crystal & space group & theory & result \\
\hline
AlGeSe3 & R-3, rhombohedral & r2SCAN+rVV10 & mass per unit volume 4.83 g/cm3; formation energy with respect to competing phases 5 meV per atom; cohesive energy E_c 3.81 eV per atom \\
Nb2B & I4/m, tetragonal & DFT-r2SCAN & mass per unit volume 7.94 g/cm3; formation energy with respect to competing phases 68 meV per atom; cohesive energy E_c 6.88 eV per atom; electronic DOS g(E_F) 0.57 per eV per atom \\